We ran r2SCAN on Zr substituting for Pt in orthorhombic PtSi (Pnma) (6.25% Zr) and found that its lattice constant a is 5.627 Å, its lattice constant b is 3.596 Å, its lattice constant c is 6.047 Å, its mean distance from the doped site to its 10 nearest neighbours is 2.767 Å and its change in volume per atom is 1.426 %.